{"formula": "monoclinic hafnia", "case": "Sc substituting for Hf complexed with Si substituting for Hf, charge 0, spin 1/2, about C1 symmetry, nucleus: Sc with 6 O at 2.05 to 2.27 Å, part of the defect, 3.04 Å from the atom with the most spin", "xc": "PBEsol on HSE06 geometries", "remark": "not checked against measurements; a lower, rearranged state exists", "nuclear quadrupole coupling constant of ⁴⁵Sc [MHz]": -32.7}